Simulation summary

| compound | space group | case | method | result |
|---|---|---|---|---|
| AlPdHf | #216 | cell parameters taken from HfAuAl | optB88-vdW | density of states within about 0.2 eV of the Fermi energy 1.782 states/eV per atom; average Fermi velocity 1.505 10⁵ m/s |
| TaTiSiGe | #47 | - | rev-vdW-DF2 | density of states within about 0.2 eV of the Fermi energy 0.527 states/eV per atom |